{"compound": "rutile TiO2", "space_group": "P42/mnm", "system": "Pd on Ti's site, charge -2, spin 1, about D2h symmetry, nucleus: Pd with 6 O at 2.10 to 2.16 Å, part of the defect and with the most spin", "method": "r2SCAN on HSE06 geometries", "remark": "transition-metal guests' couplings missed their lab check; the orbital term is left out, and may be large", "anisotropic hyperfine parameter b for ¹⁰⁵Pd (A∥ = a + 2b) [MHz]": 3.00}
{"compound": "α-Al2O3", "space_group": "R-3c", "system": "palladium-for-aluminum substitution, charge -1, spin 1, about C3 symmetry, nucleus: Pd with 6 O at 2.07 to 2.18 Å, part of the defect and with the most spin", "method": "PBEsol on HSE06 geometries", "remark": "transition-metal guests' couplings missed their lab check; the orbital term is left out, and may be large", "anisotropic hyperfine parameter b for ¹⁰⁵Pd (A∥ = a + 2b) [MHz]": 2.19}
{"compound": "wurtzite GaN", "space_group": "P63mc", "system": "palladium-for-gallium substitution, charge +1, spin 1, about C3v symmetry, nucleus: Pd with 4 N at 1.97 to 2.06 Å, part of the defect and with the most spin", "method": "PBEsol on HSE06 geometries", "remark": "transition-metal guests' couplings missed their lab check; the orbital term is left out, and may be large", "anisotropic hyperfine parameter b for ¹⁰⁵Pd (A∥ = a + 2b) [MHz]": 17.6}